Simulation summary

* BaAuGa2, (001) thin film, thickness: approx. 14 Å, indexing: ordered cell, substitution: Al for outermost Ga: r²SCAN density of states within about 0.2 eV of the Fermi level 0.532 states/eV per atom